Simulation summary

The etch step (*O)2Si(OH)2 + H2O(g) → (*O)Si(OH)3 + *OH (H2O breaking the Si-O back bond, with a neighbouring group of the surface as the proton's relay; once the site has reacted with 1 H2O) on amorphous SiO2 with 1.4 free OH per nm² (at the Si that starts bonded to O at 1.61, O at 1.63, O at 1.63 and O at 1.64 Å, whose 1.63 Å bond breaks, 1.45 nm² cell) was studied in r2SCAN+rVV10 (remark: one patch of a glass that a learned potential made; one site of one small amorphous model; the surface is metastable, as it has a lower form), where its highest occupied level of the slab (before the step, relative to vacuum) equals -7.82 eV and its lowest unoccupied level of the slab (before the step, relative to vacuum) equals -1.82 eV.